DFT results

Q: What does LC-ωPBE give for ZrS₃ in P2₁/m, #11 (uniaxial strain ε = +1.5% along [100])?
A: The calculated smallest direct gap is 6.907 eV.
When unstrained ZrS3 (ZrSe3 type, P21/m) is measured, the smallest direct gap is 2.57 eV (single crystal, E perpendicular to b, optical absorption).

Task: estimate the PBEsol result for purple plague (AuAl₂) ((111)-plane biaxial strain: -1.5%) (remark: without LO-TO splitting).
Answer: top optical phonon 276 cm-1

Task: estimate the PBEsol result for MgHfO3 in R32.
Answer: bulk modulus 155 GPa

Q: What does r2SCAN+SOC give for In₂Al₃AsBi₄ in R3m, #160?
A: The volume is 32.7 Å³/atom.

Q: What does vdW-DF2 give for Sr₃Zn in P4/mmm, #123?
A: The resistivity times mean free path, ρλ (in the basal plane) is 26.91 10⁻¹⁶ Ω m² and the resistivity times mean free path, ρλ (along c) is 25.79 10⁻¹⁶ Ω m².

Q: What does r2SCAN+SOC give for Ti₄GaAlN₂ in P6̄m2, #187?
A: The energy of formation is -1.32 eV/atom.

Task: estimate the PBEsol result for Ag2HgPbS2Te2 in Fmm2.
Answer: lowest optical phonon at the zone centre (negative if imaginary) 28.60 cm⁻¹

Q: What does vdW-DF-C09 give for Y2ZnNi3 in R-3m?
A: The energy of formation is -0.43 eV/atom.

Q: What does optB88-vdW give for RhPt₂Sn in P4/mmm, #123 (remark: without LO-TO splitting)?
A: The top optical phonon is 191 cm-1.

Q: What does r2SCAN give for LuPtP in P6̄m2, #187?
A: The density is 12.22 g/cm³, the mean distance to the nearest neighbour is 2.573 Å, the lattice constant a is 4.070 Å, the lattice constant c is 3.798 Å and the mean distance from the Lu site to its 12 nearest neighbours is 3.021 Å.

Task: estimate the LDA result for A15 Nb₃Si (uniaxial strain ε = +1% along [110]).
Answer: density of states within about 0.2 eV of the Fermi level 1.295 states/eV per atom, energy relative to the unstrained cell 1.088 meV/atom and uniaxial stress, positive in tension 2.105 GPa

Task: estimate the r2SCAN result for B₂Al₂PSb₂As in C2, #5.
Answer: lowest optical phonon at the zone centre (negative if imaginary) 104.3 cm⁻¹